{"formula": "amorphous As2Se3", "case": "one N2 molecule, at one cell's lowest site, centred 2.8 Å from the nearest atom of the undisturbed glass, closest contact N to As 3.12 Å", "xc": "r2SCAN on r2SCAN+rVV10 geometries", "remark": "not checked against measurements; a learned potential made the glass", "insertion energy (from the gas phase, negative when bound) [eV]": 0.16}
{"formula": "indium monophosphide (InP)", "case": "W dopant on an In site, charge-state-specific ground-state geometry", "xc": "DD-r2SCAN", "principal value of the isotropic elastic dipole tensor, P, for q = 0 (positive = expansive) [eV]": -4.3}
{"formula": "hydroxylated wurtzite ZnO(0001), with 5.6 bridging OH per nm²", "case": "N atom (in C4H12InN2; bonded to 2 C and In, and to Zn of the surface) of the adsorbed product of the step O-H* + In(NMe2)3 → O-In(NMe2)2* + HNMe2, coverage 0.92 per nm²", "xc": "PBEsol ΔSCF on r2SCAN+rVV10 geometries", "remark": "not checked against measurements; the slab has an unscreened polarization field; the product may have lower forms", "core-level N 1s binding-energy shift (relative to N bonded to 2 C and In in gaseous In(NMe2)3) [eV]": -1.85}
{"formula": "surface step Si3H8* + Cl* → SiH3SiH2SiH2* + HCl* on the Ni/Si-terminated NiSi(111) surface at a preadsorbed Cl coverage of 6.9 nm⁻²", "case": "simulation cell of 1.16 nm² in the surface plane", "xc": "harmonic transition-state theory on RPBE//rev-vdW-DF2", "remark": "an adsorbed state may be short-lived; the layer rearranges into a higher form than its reference, and a lower one may exist; the surface itself rearranges", "200 °C forward rate constant per site at unit coverages, log10(k/s⁻¹)": -1.2, "300 °C forward rate constant per site at unit coverages, log10(k/s⁻¹)": 1.2, "400 °C forward rate constant per site at unit coverages, log10(k/s⁻¹)": 2.9}
{"formula": "amorphous oxide of Ga and Zn in the atomic ratio 5:1", "case": "O atom (bonded to 3 Ga and 1 Zn; to 2 Ga and 1 Zn without the defect; 2.44 Å from the defect) at interstitial H (charge -1; as H on metal; nearest metals Ga at 1.6 Å, Ga at 2.3 Å, Ga at 2.6 Å, Ga at 3.0 Å and Ga at 3.2 Å)", "xc": "r2SCAN meta-GGA", "remark": "not checked against measurements; a learned potential made the glass; usually not the lowest form at this charge; without the cell's charged background, about 0.2 eV higher per unit of positive charge; with the core hole its sign may differ", "initial-state oxygen 1s core-electron binding energy minus its mean value in the film without defects [eV]": -0.22, "initial-state O 1s core-level binding energy shift relative to the same atom in the defect-free structure [eV]": -0.36}
{"formula": "amorphous oxide of In and Zn in the atomic ratio 1:2", "case": "random O atom, without defects", "xc": "LAK with a full core hole on r2SCAN geometries", "remark": "such values missed their lab check; a learned potential made the glass", "1-sigma spread of the intensity-weighted mean energy of the O K-edge absorption over 56 sites [eV]": 0.23, "normalized first moment of the O K-edge XAS (528 to 548 eV, 1 eV broadening, aligned to the measured ZnO peak), averaged across the 4 sites with bonds to 2 In and 1 Zn [eV]": 538.16, "normalized first moment of the O K-edge XAS (528 to 548 eV, 1 eV broadening, aligned to the measured ZnO peak), averaged across the 17 sites with bonds to 2 In and 2 Zn [eV]": 538.43, "normalized first moment of the O K-edge XAS (528 to 548 eV, 1 eV broadening, aligned to the measured ZnO peak), averaged across the 6 sites with bonds to 3 In and 1 Zn [eV]": 538.39, "normalized first moment of the O K-edge XAS (528 to 548 eV, 1 eV broadening, aligned to the measured ZnO peak), averaged across the 19 sites with bonds to 1 In and 3 Zn [eV]": 538.33, "site-averaged O K-edge XANES centroid for O coordinated by 4 Zn (3 sites, range 528–548 eV, broadening 1 eV, aligned to the experimental ZnO peak) [eV]": 538.55}
{"formula": "Al3GaP4", "sg": "P-43m", "case": "Ca dopant on an Al site, ordered alloy", "xc": "DD-RSH-CAM", "remark": "a lower state may be missing; a further charge may be stable; this method missed its lab check", "lowest thermodynamically stable charge state [e]": -1}
{"formula": "rhombohedral lanthanum aluminium oxide", "case": "Ca dopant on a La site complexed with a Ca dopant on a La site, charge-state-specific ground-state geometry", "xc": "HSEsol", "remark": "rough, as the host's stress is far from linear; not checked against measurements", "pressure coefficient of the (0/-1) transition level relative to the valence band maximum [meV/GPa]": -20, "shift per unit pressure of the (0/-1) trap depth measured from the conduction band edge, EC − ET [meV/GPa]": 9}
{"formula": "amorphous In-Ga oxide (In:Ga = 1:5)", "case": "O atom (bonded to 3 Ga; 3.84 Å from the defect) at an O vacancy (charge +2; the missing O was bonded to 1 In and 2 Ga; nearest metals Ga at 2.4 Å, Ga at 2.6 Å, In at 2.6 Å, In at 3.0 Å and Ga at 3.1 Å)", "xc": "r2SCAN meta-GGA", "remark": "such values missed their lab check; a learned potential made the glass; includes a lasting rearrangement of the glass", "¹⁷O quadrupole coupling C_Q (eQV_zz/h) [MHz]": 4.05, "quadrupolar asymmetry parameter ηQ": 0.85}
{"formula": "Bi/Ag(100), single adatom at a close-packed step", "xc": "RPBE", "E_step − E_terrace (adatom at the lower step edge) [eV]": -0.101}
{"formula": "perfect-lattice fcc Ir", "case": "tension normal to (112) at 0 K, lateral lattice fixed, no shear, smallest cell so no slip is possible, tensile stress positive", "xc": "DFT (PBEsol)", "σnn(ε = 0%) [GPa]": -0.2, "σnn(ε = 3%) [GPa]": 19.0, "σnn(ε = 6%) [GPa]": 33.2, "σnn(ε = 9%) [GPa]": 43.1, "σnn(ε = 12%) [GPa]": 49.2, "σnn(ε = 15%) [GPa]": 52.2}
{"formula": "polar o-HfO2 with 6.25% of the cations replaced by Sr and 3.12% of the O sites left vacant as compensation", "case": "(001) layer biaxially strained by 0%, one Hf30Sr2O62 quasirandom cell, no configurational averaging", "xc": "r2SCAN+rVV10", "average bond distance of Sr to its bonded neighbors [Å]": 2.446}
{"formula": "4H-carborundum", "sg": "P63mc", "case": "S dopant on a C site complexed with a Ti dopant on a Si site, 4H polytype, charge +1, spin 1/2, on the quasi-cubic site of C and the quasi-cubic site of Si, about Cs symmetry, nucleus: Ti with 4 C at 1.97 to 2.40 Å, 1 S at 2.39 Å and 1 Si at 2.64 Å, part of the defect and with the most spin", "xc": "PBEsol on HSE06 geometries", "remark": "transition-metal guests' couplings missed their lab check; not fully relaxed; much of the isotropic part may be the PAW potential's error; the orbital term is left out, and may be large", "isotropic part of the ⁴⁷Ti hyperfine tensor [MHz]": 21.6}
{"formula": "gallium mononitride (GaN)", "case": "Be dopant on a Ga site complexed with a Zn dopant on a Ga site, net magnetization 1 μB (q = +1), 0 μB (q = 0)", "xc": "r2SCAN meta-GGA", "remark": "one charge is never the lowest (negative U); from an extrapolated curve; such barriers missed their lab check, and real ones can be far lower", "nonradiative electron capture barrier in the Marcus approximation, charge state +1 before capture [eV]": 0.50, "classical hole capture barrier at charge 0 from the configuration coordinate diagram [eV]": 0.20, "nonradiative hole capture barrier in the Marcus approximation, charge state 0 before capture [eV]": 0.21}
{"formula": "a Ge dangling bond (backed by two Ge and one Si) near the interface of SiO2 on relaxed Si0.25Ge0.75(001)", "case": "0.5 Å into the Si0.25Ge0.75 from interface 2, total charge +1, reaction: Ge-H → bare Ge + H in a nearby bond", "xc": "r2SCAN meta-GGA", "remark": "one path at one site in one model; the same calculation in HSE06 missed its lab check", "transition-state total energy relative to the neutral passivated site plus a hole at the Si0.25Ge0.75 valence-band edge [eV]": 2.74}
{"formula": "aqueous half-reaction [WO2Cl(OH)3]²⁻ + H⁺ + e⁻ ⇌ [WOCl(OH)4]²⁻", "xc": "PBE0-D3(BJ)/SMD//B3LYP-D4 with no outer waters", "remark": "the same calculation in ωB97M-V/SMD missed its lab check; the method's mean absolute error on like measurements is 0.38 V", "standard potential E° vs. SHE [V]": -0.67}
{"formula": "Si–Si bond rupture by NH3 in an aqueous medium for silicon modeled as SiH3-SiH3", "case": "with 3 extra water molecules treated explicitly, 1 mol L⁻¹ etchant, direct pathway involving no adduct", "xc": "ωB97M-V/SMD//B3LYP-D4", "remark": "this method missed its lab check; no saddle was found, so a constrained structure stands in for it", "ΔG of TS2 vs. separated reactants (Si–O formation, 25 °C) [kJ mol⁻¹]": 138.8}
{"formula": "outward diffusion of O at the Si-terminated C49-TiSi2(021) surface", "case": "axes a < c < b, 1.2 O atoms/nm², from its most stable site 2.37 to 4.73 Å deep to that up to 2.37 Å deep", "xc": "RPBE on rescaled rev-vdW-DF2 geometries", "remark": "not checked against measurements; the real surface would probably be partly covered by its own adatoms", "ZPE-uncorrected overall barrier [eV]": 0.39}
{"formula": "monoclinic HfO2", "sg": "P21/c", "case": "La on Hf's site next to interstitial Cu, charge +1, spin 1/2, about C1 symmetry, nucleus: Cu with 4 O at 1.91 to 1.92 Å and 2 Hf at 2.56 Å, part of the defect and with the most spin", "xc": "r2SCAN on HSE06 geometries", "∫(ρ↑ − ρ↓) dV over the atom's Voronoi cell [electrons]": 0.561}
{"formula": "cubic boron nitride", "case": "N antisite on the B site, charge -1, spin 1/2, about Cs symmetry, nucleus: B with 4 N at 1.51 to 1.59 Å, 1.51 Å from the atom with the most spin", "xc": "HSE06 hybrid DFT", "CQ(¹¹B) [MHz]": -0.83, "electric field gradient asymmetry parameter": 0.14, "∫(ρ↑ − ρ↓) dV over the atom's Voronoi cell [electrons]": -0.004, "Ns↑ − Ns↓ in the atom's PAW sphere [electrons]": -0.001, "p contribution to the site's PAW-sphere spin magnetisation [electrons]": -0.006}
{"formula": "reaction CH3C(CH2)CH2* → tmm* + H* on Al-terminated NiAl(100)", "case": "tmm: trimethylenemethane", "xc": "rev-vdW-DF2", "length of the breaking C-H bond in the transition state [Å]": 1.63, "imaginary frequency of the transition state (magnitude, rigid slab) [1/cm]": 878, "q_Bader(ads) at the TS [e]": -1.63, "zero-point vibrational energy correction to the forward reaction barrier [eV]": -0.15}
{"formula": "amorphous oxide of In and Zn in the atomic ratio 1:1", "case": "Zn atom (bonded to 4 O; 3.35 Å from the defect) at an O vacancy holding one H (charge -1; as H on metal; the missing O was bonded to 1 In and 2 Zn; nearest metals Zn at 1.7 Å, Zn at 1.9 Å, In at 2.1 Å, Zn at 3.3 Å and Zn at 3.5 Å)", "xc": "r2SCAN meta-GGA", "remark": "such values missed their lab check; a learned potential made the glass; it may ionize in a larger cell; metals trap two of the electrons, and in HSE06 such forms are almost never as stable as charge +1", "⁶⁷Zn quadrupolar coupling constant C_Q [MHz]": 26.2, "quadrupolar asymmetry parameter ηQ": 0.63}
{"formula": "gallium monoarsenide (GaAs)", "case": "Zn dopant on a Ga site complexed with an As monovacancy, charge -1, spin 1/2, about Cs symmetry, nucleus: Zn with 3 As at 2.39 to 2.40 Å, part of the defect, 4.12 Å from the atom with the most spin", "xc": "PBEsol on HSE06 geometries", "remark": "this charge is never the stable one", "eQV_zz/h (⁶⁷Zn) [MHz]": 51.0, "∫(ρ↑ − ρ↓) dV over the atom's Voronoi cell [electrons]": 0.006}
{"formula": "O vacancy with Mg in place of Hf beside it near the interface of amorphous HfO2 on amorphous In2O3", "case": "in the amorphous In2O3, 0.6 Å away from interface 1", "xc": "HSE06 hybrid DFT", "remark": "one site in one model; a metastable level; the glass itself may hold the carrier; a nearby site is lower; a lower state of another sort isn't counted; this method missed its lab check", "Fermi level above the amorphous In2O3 VBM at which charge states +1 and 0 have equal formation energy [eV]": 1.12}
{"formula": "an O vacancy near the interface of HfO2/SiO2 on Si0.75Ge0.25(001) strained to Si", "case": "0.7 Å into the amorphous SiO2 from interface 1, the upper (001) face of Si0.75Ge0.25 against SiO2, total charge 0, reaction: Si-Si + H2O → Si-OH + H-Si", "xc": "HSE06 + transition-state theory with a kT/h prefactor", "remark": "one path at one site in one model; not checked against measurements", "log10 of the ZPE-corrected forward rate constant in s⁻¹ at 125 °C": 5.5, "log10 of the ZPE-corrected forward rate constant in s⁻¹ at 400 °C": 8.8, "log10 k_−1 (k_−1 in s⁻¹, reverse step, ZPE-corrected) at 125 °C": -14.0, "log10 k_−1 (k_−1 in s⁻¹, reverse step, ZPE-corrected) at 400 °C": -2.7}
{"formula": "N on O's site near the interface of amorphous Al2O3 on amorphous InGa3Zn2O8", "case": "1.1 Å into the amorphous InGa3Zn2O8 from interface 1, at a site bonded to 2 Ga + 1 In", "xc": "r2SCAN meta-GGA", "remark": "one site in one model; the glass itself may hold the carrier; includes a wider rearrangement of the stack; not converged with the cell's size; an unsure charge correction; its depth differs with its charge; the same calculation in HSE06 missed its lab check", "Fermi level above the amorphous InGa3Zn2O8 VBM at which charge states +5 and +4 have equal formation energy [eV]": 0.46, "Fermi level above the amorphous InGa3Zn2O8 VBM at which charge states +4 and +3 have equal formation energy [eV]": 0.80}
{"formula": "breaking of the Si-O bond in a cluster model of SiO2, SiF3-OSiH3, on reaction with HF2⁻ in the aqueous phase", "case": "2 additional explicit H₂O, etchant at 1 mol L⁻¹, alternative pathway (associative) rather than the lowest found", "xc": "ωB97M-V/SMD//B3LYP-D4", "remark": "this method missed its lab check; rough, as a constrained structure stands in for a saddle", "ΔG‡ at 25 °C (maximum rise in G from the reactants or any prior minimum) [kJ mol⁻¹]": 28.2}
{"formula": "SiCl4(ads) → SiCl3(ads) + Cl(ads) on MoSi2(112) (tetragonal, Si termination, I precoverage 5.6 nm⁻²)", "case": "simulation cell of 1.24 nm² in the surface plane", "xc": "r2SCAN+rVV10//rev-vdW-DF2", "remark": "the same calculation in rev-vdW-DF2 missed its lab check on clean surfaces' barriers; the surface itself rearranges; the barrier may be too high, as the path starts above the reactants' lowest state; the layer rearranges into a higher form than its reference, and a lower one may exist; the search may have missed a lower arrangement of the layer", "activation energy from the adsorbed reactant [eV]": 2.44}
{"formula": "clean Cu(110)", "case": "ordered monolayer of the amine C6H7N (R-NH2 → RNH2*, R = phenyl), areal density 3.72 nm⁻², 1-molecule supercell", "xc": "BEEF-vdW on rev-vdW-DF2 geometries", "remark": "not checked against measurements; a thicker slab binds a little more weakly", "per-molecule reaction energy ΔEr (from the uncoated surface and gaseous reactant, ΔEr < 0 favorable) [eV]": -0.65}
{"formula": "tungsten(IV) sulfide (WS2)", "case": "W knock-on, 2H polytype, coordination 6 to S, 150-atom box at 0 K, r2SCAN+rVV10-relaxed lattice, recoil direction about 3° from [10-10], 65° away from a neighbour bond, impact parameter 1.4 Å relative to the W atom 2.8 Å ahead, single 35.7 eV recoil trajectory", "xc": "r2SCAN molecular dynamics", "excess potential energy over the defect-free crystal at t = 96.46 fs [eV]": 27.68, "excess potential energy over the defect-free crystal at t = 144.02 fs [eV]": 27.98, "excess potential energy over the defect-free crystal at t = 213.03 fs [eV]": 22.24, "excess potential energy over the defect-free crystal at t = 317.05 fs [eV]": 21.79, "excess potential energy over the defect-free crystal at t = 470.63 fs [eV]": 20.57, "excess potential energy over the defect-free crystal at t = 707.81 fs [eV]": 21.68}
{"formula": "near-interface oxygen vacancy in the Al2O3/As-terminated In0.5Ga0.5As(001) stack", "case": "5.2 Å into the amorphous Al2O3 from interface 1, the upper As-terminated (001) face of In0.5Ga0.5As against Al2O3, total charge 0, reaction: the O vacancy + H2 → 2 H on its cations", "xc": "RPBE + transition-state theory with a kT/h prefactor", "remark": "one path at one site in one model; not checked against measurements", "log10 of the ZPE-corrected forward rate constant in s⁻¹ at 125 °C": 7.4, "log10 of the ZPE-corrected forward rate constant in s⁻¹ at 400 °C": 9.9, "log10 k_−1 (k_−1 in s⁻¹, reverse step, ZPE-corrected) at 125 °C": -6.0, "log10 k_−1 (k_−1 in s⁻¹, reverse step, ZPE-corrected) at 400 °C": 2.0}
{"formula": "an S vacancy with added 2 H near the interface of amorphous Al2O3 on monolayer MoS2", "case": "1.5 Å into the monolayer MoS2 from interface 1", "xc": "r2SCAN+rVV10", "remark": "one site in one model; not checked against measurements", "binding energy (positive if bound) relative to 2 separate atoms of interstitial H 1.0 Å into the amorphous Al2O3 (Fermi level at the VBM of monolayer MoS2) [eV]": -0.65, "binding energy (positive if bound) relative to 2 separate atoms of interstitial H 1.0 Å into the amorphous Al2O3 (Fermi level at mid-gap of monolayer MoS2) [eV]": -0.32}